Simulation summary

formula & space group & system & functional & remark & result \\
\hline
Ba2SeH2 & Fmmm & - & SevenNet-0 (machine-learned potential) & - & average volume per atom 25.4 Å^3/atom \\
C15 NbCr2 & Fd-3m & -2.4% uniaxial deformation along [110] & DFT (PBEsol) & without LO-TO splitting & ω_max(Γ) 420 1/cm \\
ZnHfN2 & I-42d & +2.4% equibiaxial strain in (001) & DFT (r2SCAN) & - & strain-induced change in total energy 6.944 meV per atom; average in-plane stress (tensile positive) 3.348 GPa \\
InAu2ZnAl & P3m1 & - & SevenNet-0 (machine-learned potential) & - & bulk modulus B0 85 GPa \\
Mg2Sn3 & R-3m & using the Mg2In3 cell parameters & DFT (PBEsol) & without LO-TO splitting & ω_max(Γ) 244 1/cm \\
Zr4Se3S & I4mm & - & hybrid DFT (HSE06) & - & average volume per atom 19.7 Å^3/atom \\
Na3ScO3 & Pm-3m & - & DFT (PBEsol) & doubtful & hole effective mass (harmonic mean over directions) 0.725 m_e \\
AgCuIn2 & Amm2 & - & WC & - & DOS near EF (about ±0.2 eV) 0.299 states/eV per atom \\
Li3PTeSe3 & Cm & +1.5% biaxial strain in the (100) plane, other dimensions held & DFT (PBEsol) & - & strain-induced change in total energy 2.004 meV per atom; average in-plane stress (tensile positive) 0.874 GPa \\
RbLiCdTe2 & I-4m2 & - & DFT (PBEsol) & - & enthalpy of formation -0.84 eV/atom \\
K2Sn2PSb & P3m1 & using the Rb2Sn2PSb cell parameters & DFT (r2SCAN) & without LO-TO splitting & ω_max(Γ) 264 1/cm \\
Ni2CuAl3 & P-3m1 & - & DFT-LDA & - & average volume per atom 11.7 Å^3/atom \\
InGaBSb3 & Cc & - & DFT (PBEsol) & - & bulk modulus B0 60 GPa \\
HfZrO & P3m1 & strained +1.2% in shear between [0001] and [1-100] & DFT (PBEsol) & - & electron-phonon coupling constant λ 0.342; electron mean free path at 300 K 7.507 nm \\
ZnFeP2O7 & P1 & - & DFT (PBEsol) & - & average volume per atom 11.2 Å^3/atom \\
Mg3SSe2 & Immm & - & hybrid DFT (HSE06) & - & computed minimum vertical band gap 2.906 eV \\
RhAg2Ga & P4/mmm & - & DFT (PBEsol) & - & Debye temperature (elastic) 318.9 K \\
TiRu2Al3 & Pm & - & DFT (r2SCAN) & - & DOS near EF (about ±0.2 eV) 0.386 states/eV per atom; unscreened plasma energy averaged over polarisation directions 2.890 eV; bulk resistivity × MFP, directional mean 24.56 10⁻¹⁶ Ω m² \\
CrO2 & Fm-3m & using the WO2 cell parameters & PET-OMat-S (machine-learned potential) & - & minimum optical phonon frequency ω_min at the Γ point (imaginary modes negative) 275.5 1/cm \\
RbCdInCl6 & P312 & - & SevenNet-l3i5 (machine-learned potential) & - & average volume per atom 32.4 Å^3/atom \\
K3NaMoWO8 & P3m1 & - & DFT (PBEsol) & doubtful: the cell and its end members may not have kept one structure & E_mix (ref. K3NaMo2O8 and K3NaW2O8, both P-3m1) 0.075 meV per atom \\
RuO2 & Pa-3 & - & DFT-LDA & - & DOS near EF (about ±0.4 eV) 0.554 states/eV per atom \\
Nb2AlN & P63/mmc & - & DFT (PBEsol) & - & minimum optical phonon frequency ω_min at the Γ point (imaginary modes negative) 85.67 1/cm; basal-plane ρe-ph at 300 K 34.38 uOhm cm; e-ph resistivity at 300 K (I ∥ c) 36.51 uOhm cm; electron-phonon coupling constant λ 0.315; electron mean free path at 300 K 7.413 nm \\
Zr4Al5B3 & P-6m2 & - & DFT (PBEsol) & - & average volume per atom 14.9 Å^3/atom \\
Mg3ZnO4 & Pm-3m & -4.5% uniaxial deformation along [111] & MACE-MPA-0 (machine-learned potential) & - & average volume per atom 9.5 Å^3/atom \\
La2YSnN & P4/mmm & - & hybrid DFT (HSE06) & - & computed Eg 0.00 eV \\
Sn3AsO4F3 & R3 & - & DFT (PBEsol) & without LO-TO splitting & ω_max(Γ) 809 1/cm \\
CrTiSi3C5 & P3m1 & +1% biaxial strain in the (0001) plane & DFT (PBEsol) & - & minimum optical phonon frequency ω_min at the Γ point (imaginary modes negative) 86.53 1/cm \\
Cd4HgSeTe4 & I-4 & uniaxially strained by +2.4% along [110], zero transverse strain & Stillinger-Weber (force field) & - & strain-induced change in total energy 4.070 meV per atom; uniaxial stress (tension positive) 1.641 GPa \\
HfSe2Br2 & C2/m & - & rVV10 & - & VRH shear modulus G 14.49 GPa; Young's modulus (Voigt–Reuss–Hill average) 36.78 GPa; ν (Hill average) 0.269 \\
La3Al2 & Immm & - & LAK & - & DOS near EF (about ±0.2 eV) 0.631 states/eV per atom \\
Mg2Zn3O5 & I4/mmm & +3% equibiaxial strain in (001) & DFT (PBEsol) & - & strain-induced change in total energy 12.53 meV per atom; average in-plane stress (tensile positive) 6.684 GPa \\